First-principles data

Crystal	System	Functional	Remark	Result
(0001)-oriented β-Si₃N₄ with surface concentrations of 6.0 × 10¹⁴ NH₂/cm² and 6.0 × 10¹⁴ NH/cm²	surface N atom (bonded to 2 H and Si, and to Zn of the adsorbate; level with the adsorbate-free surface's top heavy atom) beside intact adsorbed ZnMe2, coverage = 0.67/nm2	HSE06 ΔSCF on r2SCAN+rVV10 geometries	its lab check passed, but had no case like this	N 1s binding energy (referenced to the vacuum level of the adsorbate-free surface, calibrated to one measured line) 402.49 eV; N 1s binding energy shift relative to the substrate peak 2.06 eV
amorphous SiO₂ surface at a coverage of 4.1 OH per nm²	N atom (in C6H14NSi; bonded to 2 C and Si; accepting an H bond from O) of the adsorbed product of the step O-H* + SiMe3(NC4H8) → O-SiMe2(NC4H8)* + CH4, coverage = 0.69/nm2	PBEsol ΔSCF on r2SCAN+rVV10 geometries	its lab check passed, but had no case like this; one small patch, and a learned potential made the glass; the surface is metastable, as it has a lower form; the product may have lower forms	N 1s binding energy (referenced to the vacuum level of the adsorbate-free surface, calibrated to one measured line) 404.34 eV
bare TiN (100) substrate	surface N atom (bonded to 5 Ti, and to Hf of the adsorbate; 0.1 Å above the adsorbate-free surface's top heavy atom) beside intact adsorbed HfCl4, coverage = 0.86/nm2	PBEsol ΔSCF on r2SCAN+rVV10 geometries	its lab check passed, but had no case like this	N 1s core-electron binding energy (CEBE) from E_F on a scale anchored to one measured line 397.89 eV; N 1s binding energy shift relative to the substrate peak 0.46 eV
bare NiAl (110) substrate	N atom (bonded to 2 C and Zr, and to Al of the surface; one of 2 alike) of intact adsorbed Zr(NMe2)4, coverage = 1.08/nm2	RPBE ΔSCF on r2SCAN+rVV10 geometries	its lab check passed, but had no case like this	N 1s core-electron binding energy (CEBE) from E_F on a scale anchored to one measured line 398.12 eV
pristine (010) facet of Pnma NiSi (smallest lattice constant b)	N atom (bonded to 2 H and N) of intact adsorbed N2H4, coverage = 0.89/nm2	RPBE ΔSCF on r2SCAN+rVV10 geometries	its lab check passed, but had no case like this; the thin slab distorts; the surface is metastable, as it has a lower form; at best metastable, as a reacted form is lower	N 1s core-electron binding energy (CEBE) from E_F on a scale anchored to one measured line 400.02 eV
clean (100) surface of silicon with p(2×2) ordering of buckled dimers	N atom (bonded to N and C, and to Si of the surface) of intact adsorbed benzotriazole, coverage = 0.85/nm2	PBEsol ΔSCF on r2SCAN+rVV10 geometries	its lab check passed, but had no case like this; less sure, as electrons probably drifted into a level that the hole pulls down	N 1s binding energy (referenced to the vacuum level of the adsorbate-free surface, calibrated to one measured line) 406.06 eV
bare TiO₂ anatase (101) surface	N atom (in C6H18HfN3; bonded to 2 C and Hf, and to Ti of the surface; one of 2 alike) of the adsorbed product of the step Hf(NMe2)4 → Hf(NMe2)3* + NMe2*, coverage = 0.86/nm2	PBEsol ΔSCF on r2SCAN+rVV10 geometries	its lab check passed, but had no case like this; the product may have lower forms	N 1s binding energy (referenced to the vacuum level of the adsorbate-free surface, calibrated to one measured line) 403.62 eV
bare, unpassivated (-111) surface of the monoclinic polymorph of HfO₂	N atom (in C6H18HfN3; bonded to 2 C and Hf, and to Hf of the surface; one of 2 alike) of the adsorbed product of the step Hf(NMe2)4 → Hf(NMe2)3* + NMe2*, coverage = 0.76/nm2	r2SCAN ΔSCF on r2SCAN+rVV10 geometries	its lab check passed, but had no case like this; the product may have lower forms	N 1s binding energy (referenced to the vacuum level of the adsorbate-free surface, calibrated to one measured line) 403.27 eV
a-HfO₂ between two TiN(001) contacts (5.2 extra O/nm²)	N atom (bonded to 1 C at 1.32 Å, 2 Ti at 2.05 to 2.10 Å and 1 Hf at 2.28 Å; bonded to the added C; 1.2 Å outside the electrode's outer plane) at interstitial C (in the electrode's outer plane) in a stack	r2SCAN ΔSCF	atoms' shifts narrowly missed their lab check; one small model of the interface; the stack has a lower, rebuilt form; includes a wider rearrangement of the stack; atoms move off their sites	BE(N 1s) from the Fermi level after calibration against a single measured line 396.97 eV; N 1s CLS vs. the average BE in the defect-free electrode interior -0.32 eV
a-Al₂O₃ on a-InGaZnO₄	added N atom (bonded to 1 Al at 1.78 Å, 1 Ga at 1.89 Å and 1 In at 2.12 Å; 0.1 Å into the amorphous InGaZnO4 from the interface) at an O vacancy with added N (charge -1; 0.1 Å into the amorphous InGaZnO4 from the interface) in a stack	PBEsol ΔSCF on HSE06 geometries	atoms' shifts narrowly missed their lab check; one small model of the interface; includes a wider rearrangement of the stack	N 1s peak position (binding energy, amorphous InGaZnO₄ VBM at zero, calibrated to one experimental peak) 394.34 eV
hydroxylated wurtzite ZnO(0001), with 5.6 bridging OH per nm²	N atom (in C6H18N3Zr; bonded to 2 C and Zr) of the adsorbed product of the step O-H* + Zr(NMe2)4 → O-Zr(NMe2)3* + HNMe2, coverage 0.92 per nm²	r2SCAN ΔSCF on r2SCAN+rVV10 geometries	its lab check passed, but had no case like this; the slab has an unscreened polarization field; the slab's own field lowers the top's lines by roughly 0.2 eV against the substrate's; the product may have lower forms	N 1s binding energy (referenced to the vacuum level of the adsorbate-free surface, calibrated to one measured line) 401.02 eV
clean Pd(111) surface	N atom (in C2H6N; bonded to 2 C, and to 2 Pd of the surface) of the adsorbed product of the step SiMe3(NMe2) → SiMe3* + NMe2*, coverage = 0.95/nm2	RPBE ΔSCF on r2SCAN+rVV10 geometries	its lab check passed, but had no case like this; the product may have lower forms	N 1s core-electron binding energy (CEBE) from E_F on a scale anchored to one measured line 398.01 eV